BN [F-43m], Ti on B's site, net spin 1 μB at charge 0 and 2 μB at charge -1 by HSE06 + one-dimensional multiphonon theory (remark: such values missed their lab check badly, and real capture can be far faster) -> electron capture cross section by direct multiphonon emission at 300 K for the defect in charge state 0 9.3e-18 cm², electron capture cross section by direct multiphonon emission at 150 K for the defect in charge state 0 1.3e-17 cm², electron capture cross section by direct multiphonon emission at 450 K for the defect in charge state 0 7.3e-18 cm², electron capture coefficient Cn at 300 K by direct multiphonon capture, initial charge state 0 1.7e-10 cm³/s, local Arrhenius activation energy of the electron-capture cross-section σn at about 300 K, trap charge 0 before capture -0.01 eV
α-Al2O3 [R-3c], Ga on Al's site next to a vacancy of O, net spin 0 μB at charge +2 and 1 μB at charge +1, in a metastable form at charge +2 by r2SCAN + one-dimensional multiphonon theory with HSE06 coupling (remark: one charge is never the lowest (negative U); other routes probably dominate; such values missed their lab check badly, and real capture can be far faster) -> hole capture cross section by direct multiphonon emission at 300 K for the defect in charge state +1 2.4e-21 cm²
cubic yttrium(III) oxide [Ia-3], Ge_Y, on the Y site with 6 O neighbours at a mean 2.28 Å, net spin 0 μB at charge -1 and 1 μB at charge -2, in a metastable form at charge -1 by DD-r2SCAN + one-dimensional multiphonon theory with HSE06 coupling (remark: one vibration describes it poorly; the carrier changes its orbital on the way; from an extrapolated curve; such values missed their lab check badly, and real capture can be far faster) -> electron capture cross section by direct multiphonon emission at 300 K for the defect in charge state -1 1.3e-17 cm²
m-zirconium oxide, Pd_Zr, net spin 1 μB at charge -1 and 0 μB at charge -2, in a metastable form at charge -1 by HSE06 + one-dimensional multiphonon theory (remark: the carrier changes its orbital on the way; the host also self-traps holes; from an extrapolated curve; other routes probably dominate; such values missed their lab check badly, and real capture can be far faster) -> hole capture cross section by direct multiphonon emission at 300 K for the defect in charge state -2 1.1e-16 cm², hole capture cross section by direct multiphonon emission at 150 K for the defect in charge state -2 7.3e-17 cm², hole capture cross section by direct multiphonon emission at 450 K for the defect in charge state -2 1.8e-16 cm², hole capture coefficient Cp at 300 K by direct multiphonon capture, initial charge state -2 6.9e-10 cm³/s, thermal activation energy of σp near 300 K, hole capture by the defect in charge state -2 0.03 eV
indium monophosphide, Bi_In, net spin 0 μB at charge +2 and 1 μB at charge +1 by r2SCAN + one-dimensional multiphonon theory with HSE06 coupling (remark: from an extrapolated curve; other routes probably dominate; such values missed their lab check badly, and real capture can be far faster) -> electron capture cross section by direct multiphonon emission at 300 K for the defect in charge state +2 8.9e-22 cm²
4H-carborundum [P63mc], Si_C-O_i complex, on the quasi-cubic site of C, net spin 1 μB at charge +1 and 0 μB at charge 0 by r2SCAN + one-dimensional multiphonon theory with HSE06 coupling (remark: one charge is never the lowest (negative U); the carrier changes its orbital on the way; from an extrapolated curve; near or past the s-wave limit, so it only shows fast capture; depends on where the coupling is taken; such values missed their lab check badly, and real capture can be far faster) -> hole capture cross section by direct multiphonon emission at 300 K for the defect in charge state 0 3e-14 cm²
baddeleyite-type hafnium dioxide, Al_Hf-Al_Hf complex, net spin 1 μB at charge -1 and 0 μB at charge -2, in a metastable form at charge -2 by HISS + one-dimensional multiphonon theory with HSE06 coupling (remark: one charge is never the lowest (negative U); one vibration describes it poorly; the carrier changes its orbital on the way; the host also self-traps holes; from an extrapolated curve; near or past the s-wave limit, so it only shows fast capture; such values missed their lab check badly, and real capture can be far faster) -> hole capture cross section by direct multiphonon emission at 300 K for the defect in charge state -2 5.7e-12 cm²
aluminium nitride, Ag_Al, net spin 2 μB at charge 0 and 1 μB at charge -1 by r2SCAN + one-dimensional multiphonon theory with HSE06 coupling (remark: from an extrapolated curve; other routes probably dominate; such values missed their lab check badly, and real capture can be far faster) -> hole capture cross section by direct multiphonon emission at 300 K for the defect in charge state -1 7.2e-20 cm²